PET-OMAD-S (machine-learned potential) run on tetragonal PbSi2Ge3 (I-4m2, #119) (remark: without LO-TO splitting) finished: highest zone-center phonon frequency = 369 cm-1
PBEsol run on tetragonal PbZnPdRu (P4mm, #99) (remark: without LO-TO splitting) finished: highest zone-center phonon frequency = 186 cm-1
MACE-MPA-0+D3(BJ) (machine-learned potential) run on rhombohedral ordered InAs0.6Sb0.4 (R3m, #160) (remark: without LO-TO splitting) finished: highest zone-center phonon frequency = 213 cm-1
PET-OMat-S (machine-learned potential) run on tetragonal ordered Hf0.5Zr0.5N (P4/mmm, #123) (remark: without LO-TO splitting) finished: highest zone-center phonon frequency = 486 cm-1